Calculated properties

Task: estimate the r2SCAN meta-GGA result for Pd2AuGa4 (C2/m).
Answer: maximum ρλ over the transport axes 19.7 ×10⁻¹⁶ Ω m²

Q: What does r2SCAN meta-GGA give for BaTl2 (P63/mmc)?
A: The maximum ρλ over the transport axes is 162 ×10⁻¹⁶ Ω m².

Task: estimate the r2SCAN meta-GGA result for V5W11 (P4/mmm).
Answer: maximum ρλ over the transport axes 9.41 ×10⁻¹⁶ Ω m²

Task: estimate the r2SCAN meta-GGA result for Rh3PtGe2 (Pmc21).
Answer: maximum ρλ over the transport axes 19.2 ×10⁻¹⁶ Ω m²

Q: What does r2SCAN meta-GGA give for Fe6Pd12Zn (R-3)?
A: The maximum ρλ over the transport axes is 14.0 ×10⁻¹⁶ Ω m² and the spin polarisation of the current is 84 %.

Task: estimate the r2SCAN meta-GGA result for Y2Ni3IrGa4 (P-4m2).
Answer: maximum ρλ over the transport axes 20.3 ×10⁻¹⁶ Ω m²

Q: What does r2SCAN meta-GGA give for PdTeS (C2/m)?
A: The maximum ρλ over the transport axes is 91.2 ×10⁻¹⁶ Ω m².

Task: estimate the r2SCAN meta-GGA result for MgNiAu6 (P4/mmm).
Answer: maximum ρλ over the transport axes 12.8 ×10⁻¹⁶ Ω m² and spin polarisation of the current 21 %

Task: estimate the r2SCAN meta-GGA result for Fe7Ir (I4/mmm).
Answer: maximum ρλ over the transport axes 12.6 ×10⁻¹⁶ Ω m² and spin polarisation of the current 26 %

Q: What does r2SCAN meta-GGA give for MoIr3Al2 (P4/mmm)?
A: The maximum ρλ over the transport axes is 21.1 ×10⁻¹⁶ Ω m².

Task: estimate the r2SCAN meta-GGA result for Pd3Ag4Au4 (Immm).
Answer: maximum ρλ over the transport axes 14.7 ×10⁻¹⁶ Ω m²

Task: estimate the r2SCAN meta-GGA result for HfZr2NiCu2Al3 (Amm2).
Answer: maximum ρλ over the transport axes 57.9 ×10⁻¹⁶ Ω m²

Task: estimate the r2SCAN+rVV10 result for Ca4Y3ScTe8 (R-3m).
Answer: maximum ρλ over the transport axes 35.1 ×10⁻¹⁶ Ω m² and spin polarisation of the current -8 %

Q: What does r2SCAN meta-GGA give for TaPt3 (P63/mmc)?
A: The maximum ρλ over the transport axes is 18.9 ×10⁻¹⁶ Ω m².

Task: estimate the r2SCAN meta-GGA result for VNi15In4 (P4/mmm).
Answer: maximum ρλ over the transport axes 40.5 ×10⁻¹⁶ Ω m² and spin polarisation of the current 25 %

Task: estimate the r2SCAN+rVV10 result for Sc2InTe4 (Cmcm).
Answer: maximum ρλ over the transport axes 356 ×10⁻¹⁶ Ω m²